Within HSE06, a neutral Al vacancy (next to 9 Al and 2 Ni) in RuNiAl12 (Amm2) (28-atom cell) is found to have a density of states within about 0.4 eV of the Fermi energy of 0.273 states/eV per atom.
Fe substituting for Cu (site 2 of 2) in CaMg6Cu6 (C2/m) (1 in 12) was studied in r²SCAN, where its density of states within about 0.4 eV of the Fermi energy equals 0.402 states/eV per atom, its spin polarization ratio near the Fermi energy equals -2.69 %, its net spin magnetic moment per cell equals 2.657 Bohr magnetons and its highest spin moment of any atom equals 2.972 Bohr magnetons.
A neutral niobium vacancy (next to 1 Nb and 7 Ta) in Nb9Ta7 (Pm-3m) (supercell of 32 atoms) was studied in r2SCAN+SOC, where its density of states within about 0.4 eV of the Fermi energy equals 1.252 states/eV per atom.
Within HSE06, a neutral gallium vacancy (4-fold site) in Ga3Zn4Sr2Ge (C222) (supercell of 30 atoms) is found to have a density of states within about 0.4 eV of the Fermi energy of 0.295 states/eV per atom.